Simulation summary

| compound | symmetry | theory | HSE06 mean altermagnetic band splitting [eV] |
|---|---|---|---|
| K2NaMoF6 | Fm-3m | a test of r2SCAN's magnetic order (no splitting calculated) | 0.000 |
| monoclinic tungsten dioxide | - | a test of r2SCAN+U's magnetic order (no splitting calculated) | 0.000 |